{"compound": "wurtzite AlAs", "space_group": "P63mc", "method": "GLLB-SC", "orientationally averaged effective hole mass (harmonic average) [m_e]": 0.357}
{"compound": "Cu2GaAlO4", "space_group": "P-3m1", "method": "vdW-DF-C09", "remark": "doubtful", "orientationally averaged effective hole mass (harmonic average) [m_e]": 4.629}
{"compound": "monoclinic GeMgN₄SiSn", "space_group": "Cm, monoclinic", "system": "(001)-plane biaxial strain: +2%", "method": "mBJ", "remark": "doubtful", "orientationally averaged effective hole mass (harmonic average) [m_e]": 0.750}
{"compound": "BiSbSe₃", "system": "atomically thin sheet", "method": "PBEsol", "orientationally averaged effective hole mass (harmonic average) [m_e]": 0.493}
{"compound": "hexagonal ordered W₀.₅Mo₀.₅S₂", "space_group": "P6̄m2, hexagonal", "system": "ε_biax = +3% in the (0001) plane, all other strains zero", "method": "PBE+D3(BJ)", "orientationally averaged effective hole mass (harmonic average) [m_e]": 0.603, "strain energy E_s [meV per atom]": 26.57, "average in-plane stress (tensile positive) [GPa]": 7.912}
{"compound": "orthorhombic O₉Pb₃Ti₂Zr", "space_group": "Pmm2, orthorhombic", "system": "under uniaxial strain of +0.75% in the [100] direction", "method": "PBEsol", "remark": "doubtful", "orientationally averaged effective hole mass (harmonic average) [m_e]": 0.504}
{"compound": "monoclinic O₅TaV", "space_group": "Pm, monoclinic", "method": "PBEsol", "orientationally averaged effective hole mass (harmonic average) [m_e]": 1.944}
{"compound": "brannerite-type O₆V₂Zn", "space_group": "C2/m, monoclinic", "system": "under uniaxial strain of -3.6% in the [010] direction", "method": "LDA", "orientationally averaged effective hole mass (harmonic average) [m_e]": 1.135, "strain energy E_s [meV per atom]": 8.211, "uniaxial stress (+ tensile, − compressive) [GPa]": -6.421}
{"compound": "triclinic CaCuO₁₂V₄", "space_group": "P1̄, triclinic", "system": "(001)-plane biaxial strain: -1.5%", "method": "PBE", "remark": "doubtful", "orientationally averaged effective hole mass (harmonic average) [m_e]": 3.917}
{"compound": "cubic HgO₄S", "space_group": "F4̄3m, cubic", "system": "external pressure of 2 GPa", "method": "PBE+SOC", "remark": "doubtful", "orientationally averaged effective hole mass (harmonic average) [m_e]": 7.180}
{"compound": "high quartz (O₂Si)", "method": "WC", "remark": "doubtful", "orientationally averaged effective hole mass (harmonic average) [m_e]": 2.586}
{"compound": "monoclinic MgO₆Zn₅", "space_group": "Cm, monoclinic", "system": "(001)-plane biaxial strain: -2.25%", "method": "PBEsol", "orientationally averaged effective hole mass (harmonic average) [m_e]": 0.633, "strain energy E_s [meV per atom]": 6.109, "average in-plane stress (tensile positive) [GPa]": -3.658}
{"compound": "Ge2Sn3O10", "space_group": "Cmmm", "method": "PBE", "orientationally averaged effective hole mass (harmonic average) [m_e]": 1.550, "polycrystalline shear modulus in the Voigt-Reuss-Hill approximation [GPa]": 94.65, "VRH-averaged elastic modulus E [GPa]": 242.2}
{"compound": "monoclinic AuNaTe₄", "space_group": "P2/c, monoclinic", "method": "PBEsol", "orientationally averaged effective hole mass (harmonic average) [m_e]": 0.538}
{"compound": "tetragonal ordered Sn₀.₅Ge₀.₅S", "space_group": "P4mm, tetragonal", "method": "PBE", "remark": "doubtful: the gap is so narrow that the bands may be inverted", "orientationally averaged effective hole mass (harmonic average) [m_e]": 0.402}
{"compound": "tetragonal MgO₆Sn₅", "space_group": "P4mm, tetragonal", "method": "LDA", "orientationally averaged effective hole mass (harmonic average) [m_e]": 1.605}
{"compound": "tetragonal BaO₆PbSn₂", "space_group": "P4/mmm, tetragonal", "system": "external pressure of 5 GPa", "method": "TPSS", "remark": "doubtful", "orientationally averaged effective hole mass (harmonic average) [m_e]": 1.367}
{"compound": "TlSe-type InTe₂Tl", "method": "GLLB-SC", "orientationally averaged effective hole mass (harmonic average) [m_e]": 0.342}
{"compound": "orthorhombic GaN₃ScY", "space_group": "Imm2, orthorhombic", "method": "r²SCAN", "orientationally averaged effective hole mass (harmonic average) [m_e]": 0.500}
{"compound": "Mg3NH3", "space_group": "Pm-3m", "method": "WC", "orientationally averaged effective hole mass (harmonic average) [m_e]": 1.319}
{"compound": "tetragonal AsO₈PSc₂", "space_group": "I4̄m2, tetragonal", "system": "ε_biax = +1.5% in the (001) plane, all other strains zero", "method": "r²SCAN", "orientationally averaged effective hole mass (harmonic average) [m_e]": 3.387, "strain energy E_s [meV per atom]": 4.242, "average in-plane stress (tensile positive) [GPa]": 4.480}
{"compound": "GeSiN2O", "space_group": "P21", "system": "+1.5% biaxial strain in the (100) plane", "method": "PBE", "remark": "doubtful", "orientationally averaged effective hole mass (harmonic average) [m_e]": 6.668}
{"compound": "monoclinic ordered Si₀.₅Ge₀.₅", "space_group": "Cm, monoclinic", "system": "ε_biax = +3% in the (001) plane, all other strains zero", "method": "GFN1-xTB (tight binding)", "remark": "doubtful: the gap is so narrow that the bands may be inverted", "orientationally averaged effective hole mass (harmonic average) [m_e]": 0.170}
{"compound": "rhombohedral AgF₄Sc", "space_group": "R3̄m, rhombohedral", "method": "PBE", "remark": "doubtful", "orientationally averaged effective hole mass (harmonic average) [m_e]": 5.173}